Compound, System, Theory, Remark, Result
51° (7 -1 2)/(5 -3 -2) asymmetric grain boundary in FeB-type TiSi, -, r2SCAN + Landauer transport, this method missed its lab check on pure metals' clean boundaries; a lower structure may exist, specific resistance 6.05 fΩ m²; mean electron reflection probability (incident from the (7 -1 2) grain) 59.0 %; mean electron reflection probability (incident from the (5 -3 -2) grain) 59.3 %; Landauer conductance per area 0.09786 ×10¹⁵ S/m²
Σ17 (530)[001] symmetric tilt grain boundary in bcc W, -, r2SCAN + Landauer transport, this method missed its lab check; may not be converged, specific resistance 1.54 fΩ m²; mean electron reflection probability 56.5 %; Landauer conductance per area 0.3659 ×10¹⁵ S/m²
asymmetric 44.4° grain boundary (1 -11 5)/(-1 -1 1) (Σ21) in CsCl-type RuAl, -, PBEsol + Landauer transport, the same calculation in r2SCAN missed its lab check on pure metals' clean boundaries; a form of nearly equal energy has another resistance; may not be converged, specific resistance 1.37 fΩ m²; mean electron reflection probability (incident from the (1 -11 5) grain) 64.6 %; mean electron reflection probability (incident from the (-1 -1 1) grain) 65.8 %; Landauer conductance per area 0.4743 ×10¹⁵ S/m²
(110) bcc W/(111) fcc Cu junction incorporating 7 interfacial Cl atoms per nm² of contact area, "bottom-up sequence, lattice matching 14:18 (surface cells), largest strain 1.3%, in-plane rotation of close-packed rows 6° per successive crystal", r2SCAN + Landauer transport, this method missed its lab check on sharp joins of pure metals; an idealized interface, specific resistance 2.91 fΩ m²; mean electron reflection probability (incident from the lower W) 68.8 %; mean electron reflection probability (incident from the upper Cu) 77.5 %; Landauer conductance per area 0.2511 ×10¹⁵ S/m²